| Crystal | System | Method | Remark | Result |
|---|---|---|---|---|
| clean Ru(0001) | reaction [C2H3O2]* + AlMe3 → Me* + [C2H3O2]AlMe2* (AlMe3 = trimethylaluminium) at a full inhibitor layer of acetic acid (bound by AcOH → C2H3O2* + ½ H2; 7.6 per nm²), 1.57 nm² supercell, gas pressure 10 Pa | transition-state theory on optB88-vdW//r2SCAN+rVV10 | not checked against measurements; a chelated product may be lower; with estimated vibrations | decadic logarithm of the reverse reaction rate constant, k in s⁻¹, at 250 °C -4.3 |
| clean W(110) | reaction MoCl5 → MoCl4* + Cl* at a full inhibitor layer of acetylacetone (enol) (bound by Hacac → C5H7O2* + ½ H2; 2.7 per nm²), less one molecule per cell,, 1.48 nm² supercell, gas pressure 10 Pa | transition-state theory on optB88-vdW//r2SCAN+rVV10 | not checked against measurements; from a constrained structure, not a true saddle; its electronic state is in doubt; other bonds change too; with estimated vibrations | decadic logarithm of the reverse reaction rate constant, k in s⁻¹, at 400 °C 10.7 |
| amorphous SiO2 with 4.1 OH per nm² | reaction O-H* + InCp → O-In* + CpH (InCp = (cyclopentadienyl)indium), 1.45 nm² cell, gas at 10 Pa | transition-state theory on HSE06-D3(BJ)//r2SCAN+rVV10 | r2SCAN+rVV10 missed its lab check on sticking probabilities; one patch of a glass that a learned potential made; the slab has a lower form | decadic logarithm of the reverse reaction rate constant, k in s⁻¹, at 250 °C 7.1; log10 of the reaction probability at 250 °C -2.3 |
| a-Si<sub>3</sub>N<sub>4</sub> with an areal density of 4.3 per nm² for NH<sub>2</sub> and 4.3 per nm² for NH | reaction WF6 → WF5* + F* (opening one of the surface's Si-N bonds), 1.16 nm² supercell, gas pressure 10 Pa | transition-state theory on rev-vdW-DF2//r2SCAN+rVV10 | this method missed its lab check on sticking probabilities; a higher saddle may lie on the way; an unconfirmed saddle; its edge-sharing tetrahedra may be unusually reactive; one patch of a glass that a learned potential made; the slab has a lower form; with estimated vibrations | decadic logarithm of the reverse reaction rate constant, k in s⁻¹, at 250 °C 2.2 |
| amorphous HfO<sub>2</sub> surface with an OH density of 6.7 nm⁻² | reaction [C4H10N]* + HfCp(NMe2)3 → NMe2* + [C4H10N]Hf(C5H5)(NMe2)2 (HfCp(NMe2)3 = (cyclopentadienyl)tris(dimethylamido)hafnium) at a full inhibitor layer of butylamine (bound by BuNH2 + OH* → C4H10N* + H2O; 4.2 per nm²), less one molecule per cell,, 1.19 nm² supercell, gas pressure 10 Pa | transition-state theory on optB88-vdW//r2SCAN+rVV10 | not checked against measurements; from a constrained structure, not a true saddle; in the adsorbed product the ligand only bridges to the surface; one patch of a glass that a learned potential made; the constraint may raise the top; with estimated vibrations | decadic logarithm of the reverse reaction rate constant, k in s⁻¹, at 250 °C 9.6 |
| amorphous WO<sub>3</sub> surface bearing 4.1 OH groups per square nanometer, a model of the native oxide on W metal | reaction O-H* + HfCl4 → O-HfCl3* + HCl at a full inhibitor layer of acetic acid (bound by AcOH + OH* → C2H3O2* + H2O; 3.4 per nm²), less one molecule per cell,, 1.46 nm² supercell, gas pressure 10 Pa | transition-state theory on r2SCAN+rVV10 | not checked against measurements; one patch of a glass that a learned potential made; with estimated vibrations | decadic logarithm of the reverse reaction rate constant, k in s⁻¹, at 250 °C 12.5; log10 of the reaction probability at 250 °C 0.0 |
| amorphous MoO<sub>3</sub>, OH coverage 4.1 nm⁻² (native MoOx model) | reaction [C4H9O3P]H* + MoO2Cl2 → [C4H9O3P]MoO2Cl* + HCl at a full inhibitor layer of butylphosphonic acid (bound by BuPO3H2 + OH* → PC4H10O3* + H2O; 3.4 per nm²), 1.46 nm² supercell, gas pressure 10 Pa | transition-state theory on HSE06-D3(BJ)//r2SCAN+rVV10 | not checked against measurements; a chelated product may be lower; from a constrained structure, not a true saddle; one patch of a glass that a learned potential made; with estimated vibrations | decadic logarithm of the reverse reaction rate constant, k in s⁻¹, at 400 °C 10.9 |
| a-Al<sub>2</sub>O<sub>3</sub> with 7.2 F/nm² | reaction F* + HfCl4 → Cl* + HfFCl3, 1.11 nm² supercell, gas pressure 10 Pa | transition-state theory on optB88-vdW//r2SCAN+rVV10 | r2SCAN+rVV10 missed its lab check on sticking probabilities; a higher saddle may lie on the way; a lower path may exist; one patch of a glass that a learned potential made; other bonds change too; the saddle may be that of another motion; the slab has a lower form; with estimated vibrations | decadic logarithm of the reverse reaction rate constant, k in s⁻¹, at 250 °C 4.6; log10 of the reaction probability at 250 °C -0.3 |
| clean Mo(110) | reaction [C6H5N]H* + MoOF4 → [C6H5N]MoOF3* + HF at a full inhibitor layer of aniline (bound by aniline → C6H6N* + ½ H2; 2.6 per nm²), 1.54 nm² supercell, gas pressure 10 Pa | transition-state theory on r2SCAN+rVV10 | not checked against measurements; each molecule is taken to wait as the bound ion; with estimated vibrations | decadic logarithm of the reverse reaction rate constant, k in s⁻¹, at 400 °C 4.9; E<sub>a</sub> for desorption of the gaseous product (Arrhenius, 400 °C) 0.57 eV; log10(A<sub>des</sub> / s⁻¹) for the gaseous product at 400 °C 15.5; base-10 logarithm of the product desorption rate constant in s⁻¹ at 400 °C 11.2; log10 of the reaction probability at 400 °C -5.3 |
| clean (001) surface of C54-type TiSi<sub>2</sub> | reaction [C2H5O]* + MoO2Cl2 → Cl* + [C2H5O]MoO2Cl at a full inhibitor layer of ethanol (bound by EtOH → C2H5O* + H*; 5.1 per nm²), 1.57 nm² supercell, gas pressure 10 Pa | transition-state theory on rev-vdW-DF2//r2SCAN+rVV10 | not checked against measurements; from a constrained structure, not a true saddle; other bonds change too; the slab has a lower form; the top may be a constrained point on the way into the layer; with estimated vibrations | decadic logarithm of the reverse reaction rate constant, k in s⁻¹, at 400 °C 8.8 |
| TiN(100) (clean surface) | reaction RuCp2 → C10H9Ru* + H* (by C-H scission, on the surface's metal atoms; RuCp2 = bis(cyclopentadienyl)ruthenium) at a full inhibitor layer of 3-hexyne (bound by hexyne → C6H9* + ½ H2; 2.8 per nm²), 1.78 nm² supercell, gas pressure 10 Pa | transition-state theory on r2SCAN+rVV10 | not checked against measurements; a higher saddle may lie on the way; an unconfirmed saddle; with estimated vibrations | decadic logarithm of the reverse reaction rate constant, k in s⁻¹, at 250 °C 5.1; log10 of the reaction probability at 250 °C -24.5 |
| hydroxylated m-ZrO<sub>2</sub>(-111) surface (4.5 bridging OH/nm²) | reaction [C4H10O3P]H* + Hf(NMe2)4 → [C4H10O3P]Hf(NMe2)3* + HNMe2 (Hf(NMe2)4 = tetrakis(dimethylamido)hafnium) at a full inhibitor layer of butylphosphonic acid (bound by BuPO3H2 + OH* → PC4H10O3* + H2O; 4.5 per nm²), less one molecule per cell,, 1.33 nm² supercell, gas pressure 10 Pa | transition-state theory on r2SCAN+rVV10 | not checked against measurements; a chelated product may be lower; from a constrained structure, not a true saddle; the reference layer relaxed to a lower form; the top may be a constrained point on the way into the layer; with estimated vibrations | decadic logarithm of the reverse reaction rate constant, k in s⁻¹, at 250 °C 1.4 |
| disordered RuO2 layer on Ru(0001), with 3.8 OH per nm² (a model of ruthenium's native oxide) | reaction O-H* + SiMe2(NMe2)2 → O-SiMe2(NMe2)* + HNMe2 (SiMe2(NMe2)2 = bis(dimethylamino)dimethylsilane), 1.57 nm² cell, gas at 10 Pa | transition-state theory on rev-vdW-DF2//r2SCAN+rVV10 | this method missed its lab check on sticking probabilities; a higher saddle may lie on the way; its electronic state is in doubt; one patch of a glass that a learned potential made; with estimated vibrations | decadic logarithm of the reverse reaction rate constant, k in s⁻¹, at 250 °C 11.9; log10 of the reaction probability at 250 °C -1.1 |
| bare Co(0001) | reaction C6H6N* + H2 → aniline + H* at a full inhibitor layer of aniline (bound by aniline → C6H6N* + ½ H2; 2.0 per nm²), 1.47 nm² cell, gas at 10 Pa | transition-state theory on optB88-vdW//r2SCAN+rVV10 | r2SCAN+rVV10 missed its lab check on layers' densities and losses | decadic logarithm of the reverse reaction rate constant, k in s⁻¹, at 250 °C 3.7; E<sub>a</sub> for desorption of the gaseous product (Arrhenius, 250 °C) 1.17 eV; base-10 logarithm of the product desorption rate constant in s⁻¹ at 250 °C 7.3; log10 of the reaction probability at 250 °C -6.7 |
| clean Cu(111) | reaction HfCp(NMe2)3 → C11H22HfN3* + H* (by C-H scission; HfCp(NMe2)3 = (cyclopentadienyl)tris(dimethylamido)hafnium) at a full inhibitor layer of butanethiol (bound by BuSH → C4H9S* + ½ H2; 6.1 per nm²), less one molecule per cell,, 1.48 nm² supercell, gas pressure 10 Pa | transition-state theory on rev-vdW-DF2//r2SCAN+rVV10 | not checked against measurements; a product has no bond to the surface, and might desorb; a surface atom is drawn up, over an unknown barrier; an unconfirmed saddle; with estimated vibrations | decadic logarithm of the reverse reaction rate constant, k in s⁻¹, at 250 °C 12.1 |